DFT results

harmonic transition-state theory on r2SCAN+rVV10//rev-vdW-DF2 predicts that the reaction Ru(C2H5)(CO)* → Ru(CO)* + C2H5* on Ru(10-11) (remark: the same calculation in rev-vdW-DF2 missed its lab check on barriers) has a log₁₀ of the forward rate constant kf (s⁻¹) at 200 °C of 10.6, a log₁₀ of the forward rate constant kf (s⁻¹) at 300 °C of 11.0, a log₁₀ of the forward rate constant kf (s⁻¹) at 400 °C of 11.2 and a log10 of the reverse rate coefficient in s⁻¹ per surface site at 300 °C, for unit coverages of the reacting species of 9.2.

harmonic transition-state theory on optB88-vdW//rev-vdW-DF2 predicts that the bond-breaking step MoF6* → MoF5* + fluorine adatom on molybdenum (110) with a preadsorbed NH density of 5.3 nm⁻² (1.12 nm² cell) (remark: the same calculation in rev-vdW-DF2 missed its lab check on clean surfaces' barriers; the layer rearranges into a higher form than its reference, and a lower one may exist; DFT didn't follow the whole path; the saddle is mainly another motion than the bond's breaking; may be too fast, as any rise to the separated fragments isn't counted) has a log₁₀ of the forward rate constant kf (s⁻¹) at 200 °C of 11.6, a log₁₀ of the forward rate constant kf (s⁻¹) at 300 °C of 11.7 and a log₁₀ of the forward rate constant kf (s⁻¹) at 400 °C of 11.8.